LiBi (space group P4/mmm) | PBEsol | incompressibility 39 GPa
Ag$_{3}$RbBr$_{4}$ (space group No. 221) | PET-OMAD-S (machine-learned potential) | volume 26.7 Å^3/atom
half-Heusler CoZrAs | PET-OMat-S (machine-learned potential) (remark: without LO-TO splitting) | ω$_{max}$(Γ) 246 cm-1
ordered AlSb$_{0.75}$As$_{0.25}$ (space group No. 215) | revPBE+D3(BJ) | harmonic average of the effective mass of holes over crystal directions 0.189 mₑ
rock-salt HfN (space group No. 225), (110) in-plane biaxial strain of -1.2% | PBE+SOC | theoretical bandgap energy 0.00 eV; vs lab value: unstrained HfN (Fm-3m): band gap 0 eV (a metal, no gap)
Mg3P2 (space group P-3m1) | PBE+SOC | theoretical smallest valence-to-conduction band gap at the same k-point 1.839 eV; vs lab value: Mg3P2 (Ia-3): band gap 1.6 eV (approximate value)
half-Heusler PtYSb | PBEsol | heat of formation -1.24 eV atom⁻¹
RuLu (space group No. 221) | r2SCAN | theoretical bandgap energy 0.00 eV